According to r²SCAN, orthorhombic In2PAs [Pmn21] has an isotropic shear modulus μ (Hill approximation) of 31.83 GPa, an E_VRH of 81.73 GPa, a Poisson's ratio (Hill) of 0.284, an empirically estimated Vickers hardness of 4.807 GPa and a polycrystalline longitudinal elastic wave velocity v_l of 4.526 km s⁻¹.

At the MACE-MPA-0 (machine-learned potential) level, rhombohedral SrAg4P2 [R-3m] shows an isotropic shear modulus μ (Hill approximation) of 19.84 GPa, an E_VRH of 54.06 GPa, a second-order elastic constant C11 of 112.6 GPa, a second-order elastic constant C12 of 68.15 GPa, a second-order elastic constant C13 of 37.46 GPa and a second-order elastic constant C33 of 90.76 GPa.

According to SevenNet-l3i5 (machine-learned potential), tetragonal AlTiN2 [P-4m2] has an isotropic shear modulus μ (Hill approximation) of 68.34 GPa, an E_VRH of 184.4 GPa, a second-order elastic constant C11 of 318.9 GPa, a second-order elastic constant C12 of 111.8 GPa, a second-order elastic constant C13 of 172.0 GPa and a second-order elastic constant C33 of 282.7 GPa. Measurements on Ti0.5Al0.5N (alloy) find a Young's modulus of 450 GPa (film, sputtered coating, approximate value, residual stress -1.5 GPa).

At the MACE-MPA-0 (machine-learned potential) level, triclinic Sn2TiSiO8 [P-1] shows an isotropic shear modulus μ (Hill approximation) of 110.7 GPa, an E_VRH of 280.1 GPa, a Poisson's ratio (Hill) of 0.265, a polycrystalline longitudinal elastic wave velocity v_l of 7.840 km s⁻¹, a polycrystalline transverse sound velocity of 4.432 km s⁻¹ and a Debye temperature Θ_D from the average sound velocity of 663.1 K.

According to LDA, tetragonal InSc2YN4 [P4/mmm] has an isotropic shear modulus μ (Hill approximation) of 130.8 GPa, an E_VRH of 322.9 GPa, a second-order elastic constant C11 of 381.7 GPa, a second-order elastic constant C12 of 93.30 GPa, a second-order elastic constant C13 of 123.2 GPa and a second-order elastic constant C33 of 379.7 GPa.

At the PET-OMat-S (machine-learned potential) level, cubic Zr4CN3 [Pm-3m] shows an isotropic shear modulus μ (Hill approximation) of 149.1 GPa, an E_VRH of 369.6 GPa, a second-order elastic constant C11 of 487.4 GPa, a second-order elastic constant C12 of 110.7 GPa, a second-order elastic constant C44 of 127.5 GPa and a Poisson's ratio (Hill) of 0.239.

According to PBEsol, Zn3SeTe2 [P3m1] has an isotropic shear modulus μ (Hill approximation) of 25.18 GPa, an E_VRH of 65.37 GPa, a second-order elastic constant C11 of 92.77 GPa, a second-order elastic constant C12 of 36.61 GPa and a second-order elastic constant C13 of 31.74 GPa.

At the MACE-MPA-0 (machine-learned potential) level, Sr2HfRuO6 [P4/mmm] (remark: not the ground state) shows an isotropic shear modulus μ (Hill approximation) of 78.26 GPa, an E_VRH of 202.4 GPa, a Poisson's ratio (Hill) of 0.293, a polycrystalline longitudinal elastic wave velocity v_l of 6.277 km s⁻¹, a polycrystalline transverse sound velocity of 3.395 km s⁻¹ and a Debye temperature Θ_D from the average sound velocity of 474.1 K.